Simulation summary

With DFT-r2SCAN, we obtain for hexagonal Pt₂SbTe (P6̄m2) a rigidity modulus of 22 GPa and a Young's modulus of 62 GPa.

Calculations on orthorhombic OV (Pmmn) with r2SCAN+U yield a rigidity modulus of 105 GPa and a Young's modulus of 264 GPa.